{"compound": "Al2Ca3P4", "space_group": "#15", "method": "HSE06 with spin-orbit coupling where it matters, averaged at 300 K, over all directions", "avg. mh* at the HSE06 level [m₀]": 0.41}
{"compound": "silicon monotelluride", "space_group": "#36", "method": "HSE06 with spin-orbit coupling where it matters, averaged at 300 K, over all directions", "avg. mh* at the HSE06 level [m₀]": 0.61}
{"compound": "PrB2O4Cl", "space_group": "#2", "method": "HSE06 with spin-orbit coupling where it matters, averaged at 300 K, over all directions", "remark": "without spin-orbit coupling", "avg. mh* at the HSE06 level [m₀]": 2.60}
{"compound": "InGa3As4", "space_group": "P-43m", "method": "HSE06 with spin-orbit coupling where it matters, averaged at 300 K, over all directions", "avg. mh* at the HSE06 level [m₀]": 0.42}